## Nb(110) + 3.3 Cl nm⁻² (terrace), etch step *NbCl3 + *Cl → NbCl4(g) (the Nb is an adatom, and takes Cl from the terrace), 1.23 nm² cell
r2SCAN+rVV10 results
remark: the saddle may be that of another motion
Bader charge of the reacting Nb atom in the activated complex: 0.56 e
Bader charge of the reacting Cl atom in the activated complex: -0.72 e